First-principles data

formula & system & theory & remark & log10 of the reaction probability per collision from the gas (300 °C, if the layer doesn't block it) \\
\hline
reaction Ir(MeCp)(chd)* → Ir(MeCp)* + chd* on Ir(111) precovered with 1.2 (MeCp) per nm² & 1.61 nm² cell, chd: 1,3-cyclohexadiene & harmonic transition-state theory on rev-vdW-DF2 & this method missed its lab check on clean surfaces' barriers; the path may rise further; any barrier to entering the layer is left out; only an estimate, as no saddle converged; may be too fast, as any rise to the separated fragments isn't counted & -5.7 \\
the reaction RhCl(CO)2* → RhCl(CO)* + CO* on Rh(211) precovered with 11.2 H per nm² & 1.07 nm² cell & harmonic transition-state theory on r2SCAN+rVV10//rev-vdW-DF2 & the same calculation in rev-vdW-DF2 missed its lab check on clean surfaces' barriers; the barrier may be too high, as the path starts above the reactants' lowest state; any barrier to entering the layer is left out; the slab's lower magnetic state isn't used; may be too fast, as any rise to the separated fragments isn't counted & 0.0 \\
reaction Ru(cymene)(tmm)* → Ru(CH2C(CH)CH2)(cymene)* + H* on Ru(0001) precovered with 3.8 NH per nm² & 1.59 nm² cell, cymene: p-cymene, tmm: trimethylenemethane & harmonic transition-state theory on optB88-vdW//rev-vdW-DF2 & the same calculation in rev-vdW-DF2 missed its lab check on clean surfaces' barriers; any barrier to entering the layer is left out; may be too fast, as any rise to the separated fragments isn't counted & -0.4 \\
reaction MoH2Cp2* → MoH2(cyclo[CCHCHCHCH])(Cp)* + H* on Mo(321) precovered with 10.8 O per nm² & periodic surface cell of 1.67 square nanometres & harmonic transition-state theory on RPBE//rev-vdW-DF2 & the barrier may be too low, as DFT didn't follow the whole path; the path may rise further; only an estimate, as no saddle converged; may be too fast, as any rise to the separated fragments isn't counted & -17.6 \\
decomposition of SiH$_{3}$N(CH$_{3}$)$_{2}$* to SiH$_{2}$N(CH$_{3}$)$_{2}$* + H* on Co/Si-terminated CoSi(100) preloaded with 1.9 (Cp)/nm² & periodic surface cell of 1.56 square nanometres & harmonic transition-state theory on rev-vdW-DF2 & this method missed its lab check on clean surfaces' barriers; may be too fast, as any rise to the separated fragments isn't counted & 0.0 \\